Task: estimate the HSE06 result for NaPF$_{6}$ [Fm$\bar{3}$m].
Answer: calculated energy gap 9.64 eV

Task: estimate the PET-OMAD-S (machine-learned potential) result for beta-pyrochlore CsOs$_{2}$O$_{6}$ (+3% equibiaxial strain in (001)).
Answer: mean atomic volume 15.0 Å³ per atom

Q: What does GGA-PBE give for TmLa [P$\bar{6}$m2] (sheared by +3.38% between the [1$\bar{1}$00] and [11$\bar{2}$0] axes)?
A: The magnetization M is 0.56 μB per atom.

Task: estimate the GGA-PBEsol result for potassium sodium bismuth fluoride (K2NaBiF6) [No. 123] (under 3 GPa pressure).
Answer: lattice parameter a 4.423 angstrom, lattice parameter c 8.886 angstrom, density 4.053 g/cm³, mean nearest-neighbor separation 2.299 angstrom, shortest Na nearest-neighbour distance 2.211 angstrom and longest Na–neighbour distance in the first coordination sphere 2.256 angstrom

Task: estimate the PBE+D3(BJ) result for NbAs2 [I4/mmm] (remark: doubtful).
Answer: Fermi velocity averaged over the Fermi surface 8.120 10⁵ m/s

Task: estimate the LDA result for Ta$_{4}$GeC$_{3}$ [P$\bar{4}$3m].
Answer: lattice parameter a 4.995 angstrom, density 11.09 g/cm³, mean nearest-neighbor separation 2.128 angstrom, shortest Ge nearest-neighbour distance 2.506 angstrom and longest Ge–neighbour distance in the first coordination sphere 2.506 angstrom

Q: What does GGA-PBEsol give for GaAlNP [Pmm2] (+1% equibiaxial strain in (001))?
A: The lattice parameter a is 3.523 angstrom, the cell parameter along the b axis is 3.566 angstrom, the lattice parameter c is 4.839 angstrom, the density is 3.871 g/cm³, the mean nearest-neighbor separation is 2.070 angstrom and the shortest Ga nearest-neighbour distance is 2.072 angstrom.

Q: What does GGA-PBE give for cubic BAs [F$\bar{4}$3m] (+1% equibiaxial strain in (001))?
A: The density is 5.020 g/cm³, the mean nearest-neighbor separation is 2.096 angstrom, the shortest B nearest-neighbour distance is 2.096 angstrom, the longest B–neighbour distance in the first coordination sphere is 2.096 angstrom and the lattice strain perpendicular to the (001) planes is -0.486 %.
Measurements on unstrained BAs (F-43m) find a density of 5.22 g/cm³.